First-principles data

crystal	symmetry	case	functional	remark	top zone-centre optical mode [1/cm]
hexagonal ordered CaHgSi<sub>0.5</sub>Ge<sub>0.5</sub>	P-6m2	-	DFT-PBEsol	without LO-TO splitting	267
orthorhombic Ni<sub>5</sub>Ag	Cmmm	fixed Ni<sub>5</sub>In cell	DFT-PBEsol	without LO-TO splitting	259
hexagonal ordered W<sub>0.5</sub>Mo<sub>0.5</sub>S<sub>2</sub>	P-6m2	-	HSE06+D3(BJ)	without LO-TO splitting	503
orthorhombic BaPdAgSnGe	Imm2	-	PET-OMAD-S (machine-learned potential)	without LO-TO splitting	189